PBE run on HfPtSi2 (Pmc21), (010) surface, 20.4 Å film finished: E_vac − E_F = 3.5 eV